First-principles data

Crystal & Space group & Method & Remark & Result \\
\hline
TiAuAl & F-43m & MS2 & doubtful & direction-averaged hole mass mh (harmonic mean) 1.666 m_0 \\
Cs1 F3 & No. 166 & DFT (LDA) & - & computed electronic band gap 2.35 eV \\